- GeSb2Se2Te2 (#160): rev-vdW-DF2 formation energy -0.17 eV per atom
- Zr2PtZn (#99): SevenNet-l3i5 (machine-learned potential) formation energy -0.56 eV per atom
- AlIn3Ga2Se4S2 (Cm): PBE+D3(BJ) formation energy -0.57 eV per atom
- Li4V2MoWO8 (#2): PBEsol formation energy -2.11 eV per atom
- LiAgCl2 (#59): WC (remark: doubtful: it includes the strain energy of another functional's geometry) formation energy -1.13 eV per atom
- CoNiSi4 (Pmmn): LDA (remark: doubtful: it includes the strain energy of another functional's geometry) formation energy -0.57 eV per atom
- SnPtSe4 (C2/m), sheet, 1 layer: PBE+D3(BJ) formation energy -0.26 eV per atom
- NaSn2As2 (#166): r2SCAN (remark: doubtful: it includes the strain energy of another functional's geometry) formation energy -0.32 eV per atom
- SrCa4La3 (#229): PBEsol formation energy 0.12 eV per atom
- NiAgCu2Al2 (#99): AM05 (remark: doubtful: it includes the strain energy of another functional's geometry) formation energy -0.22 eV per atom
- Y3Sc2InN6 (#8): LDA (remark: doubtful: it includes the strain energy of another functional's geometry) formation energy -1.81 eV per atom
- TiGeO4 (#65): PW91 (remark: doubtful: it includes the strain energy of another functional's geometry) formation energy -2.40 eV per atom
- W3Ni (#221): PET-OMat-S (machine-learned potential) formation energy 0.18 eV per atom
- Si2COS (Cc): LDA (remark: doubtful: it includes the strain energy of another functional's geometry) formation energy -0.96 eV per atom
- Fe4Co3NiAl8 (#221): r2SCAN formation energy -0.37 eV per atom
- HfTiN (Cmmm): PET-MAD-S 1.6 (machine-learned potential) formation energy -1.41 eV per atom